We ran rev-vdW-DF2 on the band of the bend of OH bonded to two Hf (the lower in wavenumber of 2 such; one mode per cell) at the reacting site after the step O-H* + ZrCl4 → O-ZrCl3* + HCl on hydroxylated m-HfO₂(-111) with 2.3 terminal and 2.3 bridging OH groups per nm² (1.3 nm² cell) (remark: not checked against measurements; the product may have lower forms) and found that its infrared intensity per cell for polarization perpendicular to the surface is 14 km/mol.
We ran HSE06 on a nearest-neighbor C_O–Hᵢ pair in cubic In₂O₃ (charge 0, spin 1/2, about C1 symmetry, nucleus: H with 1 C at 1.10 Å, part of the defect, 1.1 Å from the atom with the most spin) (remark: this charge is never the stable one) and found that its eigenvalue of A(¹H) closest to zero is -9.58 MHz, its ¹H hyperfine parameter A2 (principal values ordered by magnitude) is -35.4 MHz and its largest-magnitude principal value of the ¹H hyperfine tensor is -69.7 MHz.
We ran r2SCAN on HSE06 geometries on a nearest-neighbor N_As–Se_As pair in GaAs (charge 0, spin 1/2, about Cs symmetry, nucleus: Ga with 1 N at 2.04 Å, 2 As at 2.50 Å and 1 Se at 2.70 Å, with the most spin) (remark: this charge is never the stable one; the cell is far too small for this state; the isotropic part lacks core polarization; in a test radical the isotropic part was over 25% off the all-electron value) and found that its gallium-69 contact hyperfine constant is 1157 MHz and its dipolar hyperfine coupling T(⁶⁹Ga) (A∥ = A_iso + 2T) is 1.21 MHz.
When the band of the Si-O stretch of OH bonded to La and Si (one mode per cell) at the reacting site after the step La-O-H* + Hf(NMe2)4 → La-O-Hf(NMe2)3* + HNMe2 (earlier: LaCp3 binds at O-H and loses Cp as CpH, then H2O replaces the grafted group's Cp with OH, releasing CpH (twice)) on α-cristobalite SiO2(101) with 4.9 single silanols per nm² (1.6 nm² cell) is calculated with rev-vdW-DF2 (remark: not checked against measurements; other bonds also changed, which the equation doesn't show; the product may have lower forms), the infrared intensity per cell for polarization perpendicular to the surface is 16 km/mol.
When a nearest-neighbor F_O–Ti_Zr pair in baddeleyite (ZrO₂) (charge -1, spin 1, on the O site with 3 Zr at a mean 2.09 Å, about C1 symmetry, nucleus: Ti with 6 O at 2.14 to 2.29 Å and 1 F at 2.20 Å, part of the defect and with the most spin) is calculated with HSE06, the spin-up minus spin-down electron count in the atom's Voronoi cell is 1.595 electrons, the integrated s spin density inside the atomic PAW sphere is 0.007 electrons, the PAW-sphere p spin population of the atom is 0.011 electrons and the d-orbital spin population in the atom's PAW sphere is 1.503 electrons.
We ran transition-state theory on rev-vdW-DF2//r2SCAN+rVV10 on the reaction H2(g) + C2H5* → H* + C2H6(g) (exchange with a surface group; the molecule's H atom bonds to the surface group's C atom, and the rest of the molecule stays on the surface) at a surface Ga atom on otherwise unpassivated GaN(10-10) surface (a neighbouring N bears H, 1.32 nm² cell) (remark: not checked against measurements) and found that its log10 of the rate in s⁻¹ per unoccupied site for gas-phase reactant at 1 Torr crossing the barrier at 700 °C is -2.2, its log10 of the rate in s⁻¹ per unoccupied site for gas-phase reactant at 1 Torr crossing the barrier at 900 °C is -1.2 and its log10 of the rate in s⁻¹ per unoccupied site for gas-phase reactant at 1 Torr crossing the barrier at 1100 °C is -0.5.
When one impact of a neutral 25 eV Ne atom on isolated h-BN monolayer (incident along the normal, on a line that passes 0.71 Å from B at the top and 0.73 Å from N at the top, slab at 0 K) is calculated with r2SCAN molecular dynamics (remark: one trajectory, not a mean), the total kinetic energy of the atoms remaining at the end of the 212 fs trajectory is 9.20 eV, the rise in the system's potential energy when the run ends at 212 fs is 11.66 eV and the E_diss (damping into the surrounding solid, end of the 212 fs run) is 2.84 eV.
When Pdᵢ in cubic Sc₂O₃ (space group Ia-3, cubic) (in the lowest form on its migration path) is calculated with HSE06 (remark: a rival form or path lies close; not checked against measurements), the relaxation volume of the defect with charge 0 is 14.6 Å^3.